Simulation summary

* bare W(110), reaction MoF6 → MoF5* + F* at a full inhibitor layer of butanethiol (bound by BuSH → C4H9S* + ½ H2; 6.1 per nm²), 1.48 nm² cell: r2SCAN+rVV10 (remark: not checked against measurements; from a constrained structure, not a true saddle; other bonds change too; the inhibitors move aside, over an unknown barrier; the top may be a constrained point on the way into the layer) ΔETS (vs. separated reactants) 0.16 eV, TS energy on the inhibited surface relative to that on the uninhibited surface, each at its best site 3.40 eV
* amorphous HfO₂ film surface with an areal OH density of 6.7/nm², reaction O-H* + HfCpCl3 → O-Hf(C5H5)Cl2* + HCl (HfCpCl3 = trichloro(cyclopentadienyl)hafnium) at a full inhibitor layer of butanethiol (bound by BuSH + OH* → C4H9S* + H2O; 3.3 per nm²), less one molecule per cell,, A = 1.19 nm² per cell: r2SCAN+rVV10 (remark: not checked against measurements; one patch of a glass that a learned potential made) ΔETS (vs. separated reactants) -0.59 eV, activation energy Ea referenced to the adsorbed state 0.90 eV, TS energy on the inhibited surface relative to that on the uninhibited surface, each at its best site 0.62 eV, energy change of reaction from isolated reactants to adsorbed products -0.77 eV, reaction energy between isolated reactants and isolated products -0.48 eV
* clean TiN(100) surface, reaction MoO2Cl2 → MoO2Cl2* (between the inhibitors) at a full inhibitor layer of p-toluidine (bound by toluidine → C7H8N* + ½ H2; 5.6 per nm²), less one molecule per cell,, A = 1.78 nm² per cell: optB88-vdW//r2SCAN+rVV10 (remark: not checked against measurements) energy change of reaction from isolated reactants to adsorbed products -2.48 eV
* amorphous SiO2 with 4.1 OH per nm², carrying the product of O-H* + Ru(acac)2(CO)2 → O-Ru(acac)(CO)2* + Hacac, reaction Ru(acac)(CO)2* + H2 → RuH(CO)2* + Hacac, surface cell area 1.45 nm², p = 10 Pa: transition-state theory on rev-vdW-DF2//r2SCAN+rVV10 (remark: not checked against measurements; one patch of a glass that a learned potential made; the precursor's own reaction is doubtful; the slab has a lower form) log10 of the site-normalised net rate (s⁻¹) at 150 °C, parallel reactions not considered -0.8, log10 of the site-normalised net rate (s⁻¹) at 250 °C, parallel reactions not considered 0.0, log10 of the site-normalised net rate (s⁻¹) at 350 °C, parallel reactions not considered 0.3, log10 of the site-normalised net rate (s⁻¹) at 450 °C, parallel reactions not considered 0.5
* β-phase Si₃N₄(0001) covered by 6.0 OH and 6.0 NH per nm², bis(ethylbenzene)molybdenum adsorbed, A = 1.50 nm² per cell: optB88-vdW//r2SCAN+rVV10 (remark: not checked against measurements; the slab has a lower form) adsorption energy for molecular (undissociated) adsorption, negative if favourable -1.10 eV
* bare Cu(111), reaction [C7H7N]H* + Ru(EtCp)2 → [C7H7N]Ru(EtCp)* + EtCpH (Ru(EtCp)2 = bis(ethylcyclopentadienyl)ruthenium) at a full inhibitor layer of p-toluidine (bound by toluidine → C7H8N* + ½ H2; 4.0 per nm²), less one molecule per cell,, 1.48 nm² cell: r2SCAN+rVV10 (remark: a spectator ligand has slipped on or left its metal) H–C distance between the reacting atoms in the transition state 1.28 Å, Ru–N distance between the reacting atoms in the transition state 2.14 Å, N–H distance between the reacting atoms in the transition state 2.66 Å, shortest of 5 reacting Ru–C distances in the TS geometry 2.19 Å, longest of the 5 reacting Ru–C distances at the transition state 2.24 Å
* (0001)-oriented Ru with a (2×2) superstructure of hcp-bound O (one O per four surface Ru atoms), reaction Hf(OtBu)4 → C16H35HfO4* + H* (by C-H scission, on the surface's metal atoms; Hf(OtBu)4 = tetrakis(tert-butoxo)hafnium), surface cell area 1.76 nm², p = 10 Pa: transition-state theory on optB88-vdW//r2SCAN+rVV10 (remark: r2SCAN+rVV10 missed its lab check on sticking probabilities; assumes that the H is carried off; includes a rearrangement of the surface; other bonds change too; with estimated vibrations) log10 of the site-normalised net rate (s⁻¹) at 150 °C, parallel reactions not considered 4.1, log10 of the site-normalised net rate (s⁻¹) at 250 °C, parallel reactions not considered 4.0, log10 of the site-normalised net rate (s⁻¹) at 350 °C, parallel reactions not considered 3.4, log10 of the site-normalised net rate (s⁻¹) at 450 °C, parallel reactions not considered 2.1